Relaxed structures from a DFT study of one CO2 molecule in amorphous GeS2

They can include metastable forms, forms that only their symmetry keeps from distorting, and reference structures, such as a clean host or a free molecule. Many lattices were held, and may come from another functional. Learned potentials proposed many of the starting structures, and made any amorphous part.

A cell of the film with one added CO2 (1 C, 34 Ge, 2 O and 68 S atoms), relaxed in r2SCAN+rVV10:
105
Lattice="13.929 0.1517 0.3745 0.147 13.489 0.2666 0.3714 0.2651 14.7419" pbc="T T T"
S 8.276 0.431 0.285
Ge 8.761 6.293 0.479
Ge 6.35 1.308 0.727
S 1.347 10.824 0.936
S 12.071 2.152 1.01
S 3.148 2.861 1.027
S 10.06 7.805 1.499
S 4.732 5.847 1.728
Ge 2.679 6.706 1.818
S 13.168 8.363 2.186
S 8.328 5.016 2.273
S 1.101 0.758 2.649
Ge 0.918 9.427 2.614
S 1.317 5.19 2.729
Ge 12.832 1.089 2.82
S 6.059 1.891 2.871
S 11.868 5.027 2.878
S 11.844 12.661 2.858
Ge 10.01 6.235 3.09
S 2.824 8.428 3.22
S 7.209 8.86 3.349
Ge 13.4 6.525 3.402
S 4.894 11.764 4.109
S 8.185 12.449 4.205
S 10.728 9.813 4.267
S 6.036 7.535 4.398
Ge 6.231 13.542 4.351
S 3.167 2.99 4.499
S 0.461 10.595 4.474
Ge 6.844 10.713 4.536
Ge 12.273 11.365 4.614
Ge 1.417 1.638 4.677
S 12.054 1.823 4.807
S 9.618 6.745 5.229
S 13.54 3.041 5.514
S 13.319 7.171 5.536
Ge 11.324 8.134 5.587
S 5.847 0.989 6.115
S 2.151 13.328 6.126
S 5.496 4.706 6.179
Ge 3.454 3.851 6.529
S 11.748 12.398 6.544
Ge 6.218 8.132 6.579
S 7.202 10.105 6.663
S 1.955 5.489 6.81
Ge 3.827 0.522 6.946
S 4.085 8.604 7.124
S 9.6 3.857 7.799
S 11.268 8.587 7.766
S 7.441 6.934 8.039
Ge 11.578 10.759 8.037
Ge 3.082 6.914 8.128
S 3.258 2.33 8.151
Ge 6.088 5.185 8.27
S 4.477 12.132 8.279
S 8.284 0.451 8.934
S 13.614 10.787 9.183
S 11.896 0.729 9.333
Ge 8.495 2.623 9.304
S 12.756 4.403 9.312
S 1.45 7.928 9.298
S 4.35 5.756 9.523
S 9.988 10.985 9.529
S 6.458 3.445 9.604
Ge 10.589 4.539 9.69
Ge 13.659 12.834 9.793
Ge 3.106 11.8 9.997
S 9.849 6.537 10.315
Ge 10.148 13.06 10.346
S 1.532 13.459 10.295
S 1.726 4.54 10.453
Ge 2.526 9.438 10.556
S 4.535 8.654 10.966
S 9.785 2.974 11.079
Ge 13.517 4.564 11.415
S 7.445 10.074 11.625
S 4.391 12.306 11.774
S 3.802 2.222 12.131
Ge 5.31 10.315 12.223
S 12.909 2.591 12.323
S 13.044 6.576 12.262
Ge 10.819 6.729 12.321
Ge 2.722 4.153 12.391
S 1.339 9.935 12.407
S 10.328 13.058 12.485
S 4.329 5.588 12.93
S 10.61 8.874 12.857
Ge 8.083 12.836 13.436
Ge 8.496 9.354 13.489
S 10.164 5.2 13.801
S 1.122 4.361 13.951
S 1.474 0.587 14.111
O 13.061 12.79 14.075
Ge 3.503 1.529 14.219
Ge 14.075 2.527 14.234
S 7.411 7.524 14.205
Ge 2.628 9.628 14.232
S 6.827 3.559 14.404
S 4.843 9.984 14.371
C 12.66 11.777 14.502
S 2.151 7.504 14.595
Ge 4.909 4.572 14.845
O 12.258 10.765 14.921
S 8.591 11 14.899
S 5.243 13.601 15.075

A cell of the film with one added CO2 (1 C, 34 Ge, 2 O and 68 S atoms), relaxed in r2SCAN+rVV10:
105
Lattice="13.929 0.1517 0.3745 0.147 13.489 0.2666 0.3714 0.2651 14.7419" pbc="T T T"
S 8.277 0.449 0.27
Ge 8.756 6.334 0.496
Ge 6.321 1.272 0.681
S 1.344 10.819 0.935
S 12.049 2.152 1.016
S 3.121 2.813 0.99
S 10.034 7.847 1.541
S 4.696 5.807 1.714
Ge 2.649 6.683 1.789
S 13.156 8.376 2.168
S 8.258 5.098 2.3
S 1.099 0.755 2.628
Ge 0.92 9.418 2.608
S 1.264 5.173 2.682
Ge 12.823 1.075 2.819
S 5.957 1.824 2.826
S 11.877 12.627 2.832
S 11.804 5.038 2.881
O 9.458 1.83 3.07
Ge 9.964 6.275 3.129
S 2.811 8.389 3.209
S 7.168 8.813 3.349
Ge 13.362 6.524 3.378
C 9.02 2.442 3.965
S 4.851 11.701 4.138
S 8.14 12.406 4.147
S 10.727 9.815 4.285
Ge 6.181 13.488 4.327
S 6.02 7.484 4.422
S 3.174 3.015 4.478
S 0.467 10.57 4.48
Ge 6.817 10.667 4.535
Ge 12.287 11.362 4.611
Ge 1.445 1.638 4.651
S 12.094 1.808 4.833
O 8.593 3.044 4.872
S 9.605 6.759 5.276
S 13.577 3.038 5.513
S 13.312 7.161 5.515
Ge 11.326 8.14 5.606
S 5.843 0.982 6.073
S 2.169 13.322 6.092
S 5.503 4.692 6.189
Ge 3.455 3.851 6.519
S 11.746 12.401 6.534
Ge 6.221 8.101 6.596
S 7.216 10.072 6.657
S 1.957 5.489 6.813
Ge 3.836 0.513 6.929
S 4.095 8.595 7.149
S 11.303 8.599 7.784
S 9.589 3.9 7.861
Ge 11.617 10.774 8.041
S 3.253 2.319 8.131
Ge 3.084 6.904 8.142
S 7.438 6.911 8.065
S 4.494 12.117 8.247
Ge 6.087 5.158 8.285
S 8.348 0.452 9.018
S 13.686 10.819 9.121
S 11.955 0.762 9.32
S 12.723 4.462 9.337
S 1.457 7.924 9.313
Ge 8.511 2.633 9.357
S 4.346 5.733 9.533
S 6.445 3.403 9.605
S 10.073 11.008 9.579
Ge 10.563 4.594 9.75
Ge 13.718 12.86 9.752
Ge 3.142 11.789 9.979
S 1.585 13.466 10.276
S 1.709 4.54 10.44
S 9.837 6.595 10.385
Ge 10.248 13.086 10.402
Ge 2.54 9.437 10.563
S 4.546 8.642 10.974
S 9.773 3.022 11.142
Ge 13.508 4.603 11.428
S 7.466 10.068 11.616
S 4.435 12.303 11.745
S 3.758 2.2 12.098
Ge 5.331 10.307 12.219
S 12.875 2.641 12.339
S 13.068 6.62 12.282
Ge 2.706 4.145 12.373
Ge 10.847 6.782 12.372
S 1.353 9.972 12.399
S 10.476 13.045 12.541
S 4.323 5.564 12.913
S 10.644 8.923 12.933
Ge 8.179 12.865 13.394
Ge 8.504 9.383 13.496
S 1.122 4.377 13.945
S 10.206 5.244 13.855
S 1.401 0.576 14.081
Ge 3.464 1.484 14.177
Ge 14.05 2.557 14.242
S 7.418 7.543 14.191
Ge 2.632 9.637 14.224
S 6.814 3.542 14.398
S 4.848 9.988 14.367
S 2.146 7.508 14.564
Ge 4.886 4.538 14.826
S 8.571 11.032 14.899
S 5.23 13.563 14.989

A cell of the film with one added CO2 (1 C, 34 Ge, 2 O and 68 S atoms), relaxed in r2SCAN+rVV10:
105
Lattice="13.929 0.1517 0.3745 0.147 13.489 0.2666 0.3714 0.2651 14.7419" pbc="T T T"
S 8.323 0.507 0.263
Ge 8.78 6.356 0.534
Ge 6.344 1.301 0.64
S 1.37 10.82 0.902
S 12.079 2.166 1.022
S 3.138 2.824 0.954
S 10.031 7.888 1.586
S 4.721 5.799 1.675
Ge 2.677 6.676 1.775
S 13.178 8.398 2.188
S 8.324 5.075 2.318
S 1.136 0.774 2.631
Ge 0.972 9.426 2.583
S 1.293 5.183 2.692
Ge 12.863 1.087 2.818
S 5.948 1.823 2.78
S 11.837 5.069 2.907
S 11.903 12.642 2.873
Ge 9.996 6.298 3.154
S 2.858 8.389 3.179
S 6.922 8.687 3.222
Ge 13.396 6.548 3.397
S 7.907 12.243 3.755
S 4.637 11.68 4.069
Ge 6.048 13.422 4.176
S 6.003 7.267 4.41
S 10.768 9.883 4.375
Ge 6.586 10.565 4.365
S 3.198 3 4.493
S 0.561 10.58 4.451
Ge 12.381 11.38 4.642
Ge 1.439 1.662 4.659
S 12.094 1.837 4.803
S 9.629 6.818 5.295
S 13.574 3.083 5.471
S 13.354 7.187 5.537
Ge 11.372 8.172 5.644
O 9.052 1.145 5.744
S 5.8 0.884 5.956
S 2.085 13.35 6.143
S 5.555 4.631 6.244
C 9.03 13.55 6.419
Ge 3.488 3.819 6.541
Ge 6.168 8.05 6.526
S 7.105 10.041 6.481
S 12.067 12.422 6.615
S 1.965 5.44 6.8
O 8.865 12.47 6.828
Ge 3.821 0.466 6.898
S 4.056 8.575 7.097
S 11.361 8.619 7.827
S 9.542 3.839 7.945
S 3.346 2.276 8.145
Ge 3.054 6.899 8.113
S 7.405 6.959 8.06
Ge 11.666 10.795 8.104
S 4.454 12.076 8.229
Ge 6.091 5.186 8.336
S 8.217 0.49 9.327
S 11.901 0.769 9.332
S 12.708 4.468 9.334
S 1.438 7.935 9.286
S 13.623 10.808 9.367
Ge 8.476 2.673 9.531
S 4.313 5.759 9.528
S 10.024 11.046 9.54
S 6.444 3.525 9.776
Ge 10.558 4.608 9.787
Ge 13.674 12.884 9.866
Ge 3.112 11.801 9.98
S 1.579 13.508 10.289
S 1.701 4.544 10.419
S 9.829 6.615 10.397
Ge 2.534 9.438 10.54
Ge 10.235 13.076 10.474
S 4.559 8.669 10.92
S 9.808 3.081 11.251
Ge 13.506 4.614 11.421
S 7.479 10.083 11.626
S 4.426 12.313 11.734
S 3.751 2.208 12.069
Ge 5.334 10.318 12.194
S 12.893 2.642 12.332
Ge 2.705 4.155 12.349
S 13.074 6.638 12.262
Ge 10.852 6.812 12.381
S 1.355 9.949 12.387
S 10.553 12.964 12.599
S 4.325 5.575 12.875
S 10.653 8.955 12.932
Ge 8.245 12.866 13.425
Ge 8.512 9.393 13.512
S 1.127 4.389 13.927
S 10.253 5.286 13.89
S 1.419 0.582 14.081
Ge 3.484 1.49 14.15
Ge 14.067 2.562 14.233
S 7.443 7.543 14.201
Ge 2.645 9.624 14.203
S 6.834 3.564 14.348
S 4.861 9.967 14.337
S 2.147 7.5 14.561
Ge 4.901 4.546 14.78
S 8.565 11.024 14.937
S 5.27 13.577 14.933

A cell of the film with one added CO2 (1 C, 34 Ge, 2 O and 68 S atoms), relaxed in r2SCAN+rVV10:
105
Lattice="13.929 0.1517 0.3745 0.147 13.489 0.2666 0.3714 0.2651 14.7419" pbc="T T T"
S 8.347 0.501 0.326
Ge 8.767 6.285 0.558
Ge 6.358 1.268 0.725
S 12.013 2.136 0.927
S 3.148 2.776 1.026
S 1.382 10.847 1.002
S 10.047 7.806 1.586
S 4.711 5.771 1.772
Ge 2.686 6.7 1.834
S 13.181 8.382 2.155
S 8.338 4.982 2.33
S 1.01 0.869 2.612
Ge 0.915 9.427 2.642
S 1.284 5.186 2.682
Ge 12.741 1.104 2.77
S 11.826 12.637 2.799
S 5.934 1.758 2.872
S 11.857 5.032 2.859
S 6.941 8.624 3.128
Ge 10.001 6.22 3.152
S 2.797 8.392 3.277
Ge 13.381 6.536 3.374
S 7.979 12.263 3.981
S 4.692 11.586 4.06
S 10.724 9.809 4.242
S 5.944 7.263 4.317
Ge 6.663 10.504 4.301
Ge 6.049 13.362 4.284
S 3.069 3.001 4.536
S 0.425 10.606 4.488
Ge 1.239 1.764 4.645
Ge 12.242 11.39 4.59
S 11.92 1.875 4.729
S 9.64 6.749 5.282
S 13.358 3.168 5.415
S 13.329 7.183 5.512
Ge 11.341 8.165 5.59
S 5.627 0.822 6.04
S 5.466 4.574 6.21
S 1.779 13.464 6.168
S 7.29 9.85 6.338
Ge 6.218 7.932 6.466
S 11.662 12.444 6.496
Ge 3.416 3.759 6.6
Ge 3.602 0.403 6.873
S 1.939 5.402 6.943
S 4.116 8.458 7.085
S 11.274 8.668 7.76
S 9.699 4.024 7.883
S 3.799 11.771 7.872
S 7.468 6.814 7.959
Ge 11.668 10.833 8.022
S 3.269 2.189 8.2
Ge 3.124 6.839 8.207
Ge 6.119 5.082 8.279
O 6.927 12.112 8.53
S 13.809 10.858 8.941
C 6.566 11.053 8.851
S 8.611 0.569 9.059
O 6.212 9.991 9.195
S 12.137 0.804 9.302
Ge 8.676 2.736 9.395
S 12.817 4.607 9.358
S 1.504 7.891 9.367
S 6.549 3.342 9.588
S 4.423 5.677 9.573
S 10.263 11.075 9.697
Ge 13.878 12.868 9.671
Ge 10.66 4.752 9.767
Ge 3.164 11.645 9.978
S 9.918 6.738 10.423
S 1.66 13.316 10.442
S 1.775 4.568 10.493
Ge 10.459 13.175 10.477
Ge 2.572 9.355 10.684
S 9.897 3.188 11.181
S 4.492 8.47 11.255
S 4.765 12.242 11.42
Ge 13.571 4.656 11.463
S 7.563 9.974 11.756
S 3.786 2.183 12.123
Ge 5.407 10.24 12.242
S 12.959 2.654 12.298
Ge 2.747 4.129 12.422
S 13.115 6.639 12.389
Ge 10.892 6.831 12.439
S 1.361 10.009 12.466
S 10.639 13.152 12.624
S 4.366 5.533 12.974
S 10.697 8.947 13.077
Ge 8.319 12.885 13.451
Ge 8.556 9.377 13.667
S 10.201 5.252 13.853
S 1.159 4.36 13.989
S 1.431 0.565 14.105
Ge 3.505 1.463 14.199
Ge 14.079 2.548 14.227
S 7.426 7.553 14.32
Ge 2.659 9.682 14.275
S 4.849 10.18 14.395
S 6.857 3.547 14.469
S 2.24 7.538 14.588
Ge 4.913 4.51 14.883
S 8.66 11.075 15.012
S 5.304 13.557 14.962

A cell of the film with one added CO2 (1 C, 34 Ge, 2 O and 68 S atoms), relaxed in r2SCAN+rVV10:
105
Lattice="13.929 0.1517 0.3745 0.147 13.489 0.2666 0.3714 0.2651 14.7419" pbc="T T T"
S 8.325 0.598 0.39
Ge 8.739 6.257 0.562
Ge 6.32 1.349 0.723
S 11.982 2.146 0.927
S 3.086 2.82 0.998
S 1.227 10.86 0.951
S 10.063 7.754 1.564
S 4.653 5.822 1.75
Ge 2.624 6.74 1.839
S 13.109 8.375 2.183
S 8.325 4.962 2.343
S 0.958 0.769 2.614
Ge 0.83 9.463 2.634
S 1.271 5.218 2.738
Ge 12.691 1.086 2.758
S 11.728 12.647 2.794
S 5.895 1.856 2.863
S 11.855 5.004 2.926
S 6.93 8.721 3.102
Ge 9.996 6.198 3.158
S 2.744 8.469 3.243
Ge 13.353 6.544 3.416
S 4.659 11.707 4
S 7.957 12.33 3.977
S 5.899 7.356 4.254
S 10.65 9.816 4.25
Ge 6.604 10.592 4.273
Ge 6.042 13.456 4.262
S 2.992 2.959 4.49
S 0.337 10.64 4.484
Ge 12.147 11.413 4.593
Ge 1.226 1.636 4.651
S 11.873 1.843 4.722
S 9.607 6.765 5.276
S 13.355 3.042 5.473
S 13.292 7.217 5.541
Ge 11.3 8.189 5.602
S 5.697 0.89 6.037
S 5.345 4.62 6.087
S 1.925 13.346 6.142
S 7.151 9.948 6.333
Ge 6.194 7.961 6.417
Ge 3.316 3.797 6.519
S 11.547 12.452 6.509
Ge 3.677 0.466 6.891
S 1.879 5.468 6.902
S 4.129 8.511 7.128
S 9.666 3.949 7.81
S 7.45 6.709 7.814
S 11.253 8.695 7.774
Ge 11.703 10.846 8.029
S 3.179 2.266 8.142
S 4.21 11.962 8.06
Ge 6.053 5.028 8.154
Ge 3.115 6.855 8.176
S 13.922 10.936 8.764
S 8.587 0.43 9.009
O 8.155 9.281 9.043
C 7.587 10.296 9.155
S 12.153 0.863 9.309
Ge 8.609 2.626 9.269
S 12.731 4.577 9.335
O 7.015 11.309 9.265
S 6.464 3.201 9.363
S 1.539 7.928 9.376
S 4.426 5.678 9.523
Ge 13.887 12.908 9.595
Ge 10.566 4.692 9.724
S 10.572 11.071 9.911
Ge 3.195 11.751 10.003
S 9.82 6.682 10.376
S 1.647 13.395 10.379
S 1.705 4.59 10.458
Ge 10.489 13.22 10.499
Ge 2.638 9.422 10.625
S 9.767 3.11 11.098
S 4.653 8.652 11.084
Ge 13.498 4.66 11.434
S 4.581 12.343 11.666
S 7.528 10.19 11.976
S 3.758 2.25 12.098
S 12.885 2.671 12.294
Ge 5.35 10.353 12.346
Ge 2.684 4.18 12.392
S 13.02 6.639 12.35
Ge 10.792 6.802 12.395
S 1.384 9.992 12.408
S 10.616 13.257 12.654
S 4.284 5.607 12.947
S 10.637 8.92 13.05
Ge 8.325 12.917 13.55
S 10.091 5.219 13.803
Ge 8.56 9.415 13.799
S 1.093 4.391 13.961
S 1.404 0.597 14.061
Ge 3.47 1.511 14.168
Ge 14.032 2.567 14.208
Ge 2.575 9.68 14.282
S 6.786 3.615 14.434
S 7.396 7.599 14.395
S 4.773 10.088 14.472
S 2.127 7.544 14.606
Ge 4.837 4.57 14.853
S 5.276 13.62 14.957
S 8.785 11.118 15.127

A cell of the film with one added CO2 (1 C, 34 Ge, 2 O and 68 S atoms), relaxed in r2SCAN+rVV10:
105
Lattice="14.9965 0.2922 0.1177 0.3114 13.8391 -0.1146 0.1406 -0.1104 13.7035" pbc="T T T"
S 12.003 0.379 0.197
Ge 11.644 5.299 0.328
S 3.322 3.666 0.446
S 12.552 10.452 0.473
Ge 1.743 1.689 0.563
S 1.556 10.038 0.654
S 6.177 5.609 0.794
S 8.611 1.978 0.879
S 9.628 5.574 1.179
S 2.861 0.057 1.366
Ge 14.931 4.922 1.406
Ge 12.392 12.439 1.395
Ge 10.438 0.969 1.671
S 15.032 2.732 1.873
Ge 4.855 4.306 2.022
S 12.958 5.57 2.124
Ge 9.348 3.627 2.197
S 4.877 8.885 2.176
S 1.403 5.839 2.457
S 14.337 12.684 2.487
S 10.51 12.803 2.531
S 5.353 2.235 2.637
Ge 5.95 6.98 2.576
S 8.314 9.295 2.841
S 6.023 12.258 2.755
S 14.159 8.93 2.877
S 11.126 2.594 3.04
Ge 6.304 10.145 3.344
S 7.858 7.472 3.672
S 8.052 4.336 3.848
S 4.584 5.648 3.764
Ge 0.206 7.059 3.929
Ge 14.226 10.942 3.868
O 2.581 3.1 4.146
Ge 6.762 2.605 4.324
S 7.899 0.711 4.535
C 1.507 3.41 4.491
O 0.441 3.727 4.848
Ge 6.585 13.057 4.775
S 12.305 11.22 4.937
S 1.01 11.102 4.962
S 11.979 7.409 5.096
S 1.904 7.6 5.271
S 13.67 6.365 5.424
S 6.04 10.038 5.572
S 4.703 13.697 5.795
S 7.541 11.401 5.922
Ge 12.292 9.374 6.171
S 5.938 3.306 6.278
Ge 0.985 9.338 6.308
S 1.435 1.052 6.494
S 9.527 3.007 6.532
S 12.953 2.435 6.681
S 10.33 9.886 7.102
S 2.848 4.425 7.268
S 14.068 9.24 7.549
Ge 7.591 2.571 7.589
S 9.316 6.326 7.553
S 2.513 10.136 7.689
Ge 14.594 1.492 7.899
Ge 11.107 2.264 7.907
Ge 5.442 13.869 7.91
Ge 2.301 2.393 8.064
S 7.326 0.438 8.162
S 14.415 13.191 8.211
S 10.482 0.234 8.502
Ge 9.815 8.282 8.528
S 4.57 7.215 8.838
S 5.329 11.95 9.042
Ge 3.031 5.627 9.127
S 4.019 1.555 9.211
Ge 2.841 8.577 9.245
S 0.475 2.508 9.35
Ge 9.261 5.033 9.367
S 7.886 8.849 9.449
S 7.47 3.723 9.496
S 11.232 3.875 9.547
S 1.277 6.979 9.459
Ge 12.604 13.455 9.55
S 11.59 7.967 9.818
Ge 14.732 11.178 10.284
S 12.32 11.439 10.312
S 12.906 1.375 10.827
S 3.386 4.188 10.801
S 8.645 12.289 10.757
S 3.048 9.963 10.972
Ge 6.396 12.411 11.02
Ge 8.241 10.151 11.235
S 9.024 5.846 11.434
Ge 10.875 2.343 11.565
Ge 10.519 7.488 11.686
S 14.879 8.871 11.999
S 6.208 10.415 12.075
S 1.837 1.26 12.152
S 5.383 0.288 12.253
S 15.062 12.507 12.254
Ge 2.042 8.732 12.523
Ge 3.502 13.155 12.589
Ge 2.586 5.11 12.671
S 9.586 9.218 12.727
S 0.392 4.883 12.783
S 12.442 3.416 12.97
S 3.512 7.094 12.971
S 12.234 7.1 13.008
Ge 14.765 10.679 13.398

A cell of the film with one added CO2 (1 C, 34 Ge, 2 O and 68 S atoms), relaxed in r2SCAN+rVV10:
105
Lattice="14.9965 0.2922 0.1177 0.3114 13.8391 -0.1146 0.1406 -0.1104 13.7035" pbc="T T T"
S 11.962 0.363 0.245
S 3.372 3.655 0.413
Ge 11.668 5.244 0.388
S 12.551 10.424 0.458
Ge 1.76 1.669 0.552
S 1.55 10.013 0.616
S 6.228 5.577 0.796
S 8.559 1.926 0.948
S 3.224 13.858 1.146
S 9.653 5.508 1.253
Ge 12.369 12.395 1.407
Ge 14.979 4.853 1.488
Ge 10.389 0.911 1.73
S 0.112 2.375 1.837
Ge 4.848 4.339 2.026
S 4.993 8.902 2.087
S 12.995 5.5 2.185
Ge 9.316 3.571 2.261
S 14.316 12.639 2.49
S 1.502 5.669 2.568
Ge 6.025 6.99 2.551
S 10.487 12.728 2.557
S 6.092 12.264 2.74
S 5.184 2.269 2.771
S 14.239 8.856 2.839
S 8.398 9.301 2.894
S 11.075 2.519 3.119
Ge 6.369 10.149 3.324
S 4.612 5.719 3.747
S 7.908 7.474 3.694
Ge 14.249 10.867 3.84
S 7.993 4.325 3.871
Ge 0.357 7.051 3.907
Ge 6.685 2.619 4.388
S 7.86 0.748 4.59
Ge 6.581 13.052 4.782
S 1 11.117 4.948
S 12.308 11.052 4.891
S 12.147 7.224 5.164
S 2.042 7.68 5.226
S 13.927 6.307 5.434
S 6.045 10.035 5.547
S 4.678 13.687 5.764
S 7.533 11.401 5.94
S 1.288 1.357 6.22
Ge 12.365 9.235 6.178
S 5.854 3.346 6.328
Ge 1.056 9.358 6.296
S 9.42 3.063 6.604
S 12.809 2.545 6.654
S 10.381 9.772 7.067
S 2.768 4.533 7.214
S 14.152 9.218 7.553
Ge 14.525 1.584 7.736
Ge 7.491 2.633 7.662
S 9.376 6.302 7.653
S 2.592 10.181 7.656
Ge 11.01 2.26 7.926
Ge 2.21 2.482 7.917
Ge 5.074 0.048 8
S 14.422 13.273 8.051
S 7.258 0.493 8.206
O 13.229 5.656 8.196
S 10.472 0.191 8.46
Ge 9.822 8.28 8.596
S 4.635 7.226 8.851
S 5.325 11.968 9.024
S 3.842 1.526 9.12
Ge 3.054 5.664 9.111
Ge 2.926 8.629 9.216
S 0.417 2.515 9.252
C 13.523 5.656 9.326
S 1.341 7.067 9.437
Ge 9.18 5.027 9.467
S 7.881 8.884 9.467
Ge 12.653 13.467 9.453
S 7.319 3.811 9.551
S 11.066 3.746 9.678
S 11.553 8.083 9.961
S 12.402 11.444 10.216
Ge 14.808 11.209 10.279
O 13.815 5.661 10.457
S 8.662 12.306 10.745
S 12.91 1.359 10.797
S 3.311 4.181 10.762
S 3.078 9.992 10.967
Ge 6.412 12.464 10.979
Ge 8.227 10.18 11.264
S 8.981 5.868 11.523
Ge 10.875 2.184 11.683
Ge 10.479 7.507 11.803
S 14.864 8.923 11.919
S 5.379 0.379 12.14
S 1.81 1.328 12.129
S 6.197 10.498 12.086
S 15.052 12.535 12.274
Ge 2.036 8.734 12.471
Ge 3.507 13.219 12.462
Ge 2.581 5.099 12.673
S 9.496 9.23 12.815
S 0.395 4.882 12.88
S 3.505 7.093 12.925
S 12.463 3.4 12.966
S 12.167 7.119 13.161
Ge 14.758 10.69 13.381

A cell of the film with one added CO2 (1 C, 34 Ge, 2 O and 68 S atoms), relaxed in r2SCAN+rVV10:
105
Lattice="14.9965 0.2922 0.1177 0.3114 13.8391 -0.1146 0.1406 -0.1104 13.7035" pbc="T T T"
S 12.015 0.355 0.252
Ge 11.67 5.275 0.361
S 3.284 3.664 0.456
S 12.55 10.417 0.537
Ge 1.635 1.653 0.588
S 1.534 10.013 0.64
S 6.169 5.665 0.781
S 8.613 1.885 0.99
S 9.616 5.497 1.137
S 3.032 13.83 1.25
Ge 14.933 4.905 1.487
Ge 12.432 12.411 1.451
Ge 10.48 0.939 1.757
S 14.99 2.717 1.955
Ge 4.85 4.33 1.973
Ge 9.347 3.592 2.229
S 12.96 5.596 2.174
S 4.831 8.891 2.221
S 14.417 12.644 2.469
S 5.266 2.241 2.622
S 1.464 5.657 2.612
Ge 5.931 6.995 2.584
S 10.589 12.789 2.645
S 8.281 9.311 2.832
S 5.976 12.257 2.777
S 14.27 8.861 2.907
S 11.147 2.607 3.084
Ge 6.274 10.147 3.367
S 7.847 7.483 3.667
S 8.004 4.318 3.828
S 4.589 5.63 3.754
Ge 14.339 10.9 3.853
Ge 0.348 7.031 3.985
Ge 6.709 2.583 4.289
S 7.859 0.706 4.55
Ge 6.551 13.049 4.793
S 1.111 11.111 4.942
S 12.409 11.156 4.904
S 12.133 7.321 5.185
S 2.048 7.635 5.289
S 13.866 6.338 5.523
S 6.043 10.035 5.599
S 4.67 13.689 5.804
S 7.54 11.408 5.934
S 5.845 3.299 6.212
Ge 12.413 9.337 6.175
S 1.327 1.342 6.279
Ge 1.1 9.365 6.309
S 9.451 3.034 6.531
S 12.847 2.526 6.642
S 10.447 9.882 7.071
S 2.842 4.516 7.251
S 9.472 6.343 7.516
Ge 7.494 2.648 7.563
S 14.185 9.277 7.558
S 2.622 10.169 7.686
Ge 14.548 1.594 7.777
Ge 11.028 2.265 7.894
Ge 5.092 0.059 8.03
Ge 2.237 2.485 7.969
S 14.44 13.28 8.086
S 7.271 0.534 8.216
S 10.478 0.21 8.475
Ge 9.925 8.293 8.506
S 4.625 7.229 8.926
S 5.318 11.949 9.003
Ge 3.051 5.657 9.148
S 3.866 1.522 9.175
S 0.427 2.56 9.275
S 7.272 4.027 9.31
Ge 9.234 5.078 9.333
Ge 2.897 8.612 9.252
S 1.31 7.037 9.437
S 7.968 8.861 9.361
Ge 12.655 13.478 9.467
S 11.119 3.808 9.588
S 11.662 7.977 9.85
S 12.376 11.452 10.22
Ge 14.777 11.192 10.295
S 12.946 1.368 10.803
S 3.318 4.181 10.803
S 8.569 12.287 10.82
S 3.022 10.008 10.982
Ge 6.313 12.31 11.028
Ge 8.244 10.116 11.191
O 7.847 1.587 11.423
S 9.005 5.885 11.403
Ge 10.946 2.269 11.665
Ge 10.54 7.488 11.687
S 14.852 8.914 11.944
C 7.177 2.362 11.984
S 6.171 10.251 11.957
S 1.728 1.283 12.174
S 5.202 0.09 12.346
S 14.992 12.517 12.297
O 6.534 3.159 12.548
Ge 2.023 8.734 12.498
Ge 3.274 13.078 12.591
Ge 2.576 5.115 12.696
S 9.603 9.232 12.698
S 0.381 4.941 12.873
S 3.506 7.109 12.94
S 12.533 3.433 12.974
S 12.215 7.101 13.061
Ge 14.736 10.671 13.409

A cell of the film with one added CO2 (1 C, 34 Ge, 2 O and 68 S atoms), relaxed in r2SCAN+rVV10:
105
Lattice="14.9965 0.2922 0.1177 0.3114 13.8391 -0.1146 0.1406 -0.1104 13.7035" pbc="T T T"
S 11.953 0.332 0.223
S 3.348 3.659 0.411
Ge 11.662 5.277 0.433
S 12.548 10.382 0.448
Ge 1.758 1.641 0.532
S 1.55 10.012 0.636
S 6.23 5.552 0.766
S 8.544 1.96 0.878
S 3.24 13.856 1.148
S 9.648 5.544 1.283
Ge 12.315 12.358 1.379
Ge 14.961 4.806 1.477
Ge 10.349 0.902 1.667
S 15.061 2.61 1.891
S 5.017 8.928 1.911
Ge 4.817 4.376 2.021
Ge 9.296 3.573 2.236
S 13.005 5.489 2.221
S 10.372 12.687 2.427
Ge 6.026 7.027 2.471
S 14.245 12.563 2.502
S 1.495 5.538 2.623
S 6.087 12.318 2.681
S 5.101 2.326 2.834
S 14.271 8.699 2.812
S 8.364 9.366 2.89
S 11.032 2.486 3.089
Ge 6.306 10.187 3.229
S 4.603 5.803 3.703
S 7.875 7.525 3.657
Ge 14.217 10.731 3.78
S 7.986 4.338 3.856
Ge 0.36 6.936 3.959
Ge 6.653 2.662 4.406
S 7.811 0.781 4.53
S 12.213 10.774 4.708
Ge 6.561 13.05 4.752
S 0.903 11.059 4.939
S 12.151 7.027 5.266
S 2.033 7.643 5.254
O 11.846 13.995 5.254
S 5.844 10.056 5.424
S 13.975 6.211 5.57
C 10.932 13.341 5.572
S 4.675 13.717 5.752
S 7.4 11.314 5.896
O 10.011 12.694 5.889
Ge 12.317 9.097 6.165
S 1.324 1.361 6.258
Ge 1.003 9.313 6.298
S 5.925 3.382 6.391
S 9.503 3.051 6.599
S 12.908 2.736 6.753
S 10.346 9.698 7.032
S 2.818 4.535 7.203
S 14.088 9.212 7.548
Ge 7.584 2.593 7.661
S 9.223 6.287 7.681
S 2.504 10.171 7.675
Ge 14.573 1.654 7.788
Ge 2.277 2.49 7.934
Ge 5.111 0.047 7.979
Ge 11.107 2.431 8.004
S 7.31 0.437 8.127
S 14.384 13.354 8.063
Ge 9.791 8.246 8.596
S 10.494 0.429 8.703
S 4.589 7.253 8.843
S 5.339 11.978 9.025
S 3.93 1.55 9.117
Ge 3.037 5.667 9.103
Ge 2.859 8.616 9.231
S 0.509 2.555 9.296
S 1.29 7.025 9.442
Ge 9.212 5.038 9.519
S 7.88 8.906 9.489
S 7.496 3.631 9.637
Ge 12.708 13.579 9.562
S 11.236 3.993 9.679
S 11.557 7.986 9.911
Ge 14.795 11.24 10.3
S 12.4 11.532 10.251
S 8.691 12.328 10.744
S 3.342 4.196 10.761
S 13.025 1.446 10.904
S 3.074 9.986 10.972
Ge 6.44 12.479 10.972
Ge 8.259 10.204 11.27
Ge 10.951 2.331 11.623
S 8.945 5.909 11.552
Ge 10.494 7.506 11.79
S 14.869 8.937 11.922
S 5.413 0.391 12.146
S 1.852 1.305 12.109
S 6.227 10.523 12.094
S 15.067 12.541 12.309
Ge 2.035 8.738 12.486
Ge 3.556 13.212 12.466
Ge 2.571 5.096 12.662
S 9.563 9.261 12.798
S 0.38 4.888 12.866
S 3.493 7.088 12.936
S 12.467 3.395 13.088
S 12.218 7.086 13.099
Ge 14.758 10.69 13.402
